Calculated properties

crystal & space group & method & result \\
\hline
KCeHgCl6 & P-31c & r2SCAN+rVV10 & K 3p orbital occupancy per atom 6.0; normalized first moment of the occupied K 3p projected density of states about the VBM -13.55 eV; Ce 5d orbital occupancy per atom 1.5; Ce 4f orbital occupancy per atom 1.2; normalized first moment of the occupied Ce 4f projected density of states about the VBM -0.35 eV; Hg 5d orbital occupancy per atom 10 \\
AgPd3Sr2 & R-3m, rhombohedral & r2SCAN & Pd 4d orbital occupancy per atom 9.6; palladium 4d band centre (filled states only, Fermi level at zero) -2.59 eV; Ag 4d orbital occupancy per atom 9.8; silver 4d band centre (filled states only, Fermi level at zero) -5.07 eV \\
BiNiIn2O6 & R3 & r2SCAN+U & In 5s orbital occupancy per atom 0.6; indium 5s band centre (filled states only, Fermi level at zero) -5.89 eV; In 5p orbital occupancy per atom 0.7; indium 5p band centre (filled states only, Fermi level at zero) -4.26 eV; O 2p orbital occupancy per atom 5.0; oxygen 2p band centre (filled states only, Fermi level at zero) -3.37 eV \\
CuK3P2S7 & P21/c, monoclinic & r2SCAN+rVV10 & K 3p orbital occupancy per atom 6.0; normalized first moment of the occupied K 3p projected density of states about the VBM -13.22 eV; Cu 3d orbital occupancy per atom 9.7; normalized first moment of the occupied Cu 3d projected density of states about the VBM -1.24 eV; P 3p orbital occupancy per atom 2.8; S 3p orbital occupancy per atom 4.7 \\